At the PET-OMAD-S (machine-learned potential) level, ScGaAl2N4 (Pmm2) (remark: without LO-TO splitting) shows an ω_max(Γ) of 692 1/cm.

According to PET-MAD-S 1.6 (machine-learned potential), CsAcTe2 (P63/mmc) has a ΔHf of -1.75 eV atom⁻¹.

At the PET-MAD-S 1.6 (machine-learned potential) level, BeZn3Se3Te (P3m1) shows a ΔHf of -0.75 eV atom⁻¹.

At the PET-OMAD-S (machine-learned potential) level, half-Heusler BiNiY (F4̄3m, no. 216) shows an isotropic aggregate VP of 4.179 km/s, a polycrystalline transverse sound velocity of 2.424 km/s and an elastic-constant Debye temperature TD of 286.9 K.